First-principles data

## tetragonal BiIn₃Mg₁₂ (space group P4/mmm, no. 123), zinc substitutional on magnesium (site 1 of 5), sublattice concentration 1/24
BEEF-vdW results
remark: doubtful
density of states within about 0.4 eV of the Fermi level: 0.383 states/eV per atom